compound	functional	dTS(C–C) of the breaking bond [Å]	transition-state imaginary-mode wavenumber with immobile slab atoms, sign dropped [cm⁻¹]	total net Bader charge of the adsorbed species in the TS geometry [e]	ZPE correction to the forward barrier [eV]
ring-opening step cyclo[CCHCHCHCH]* -> CHCHCHCCH* on the Ru(10-11) surface	rev-vdW-DF2	1.89	448	-0.81	-0.05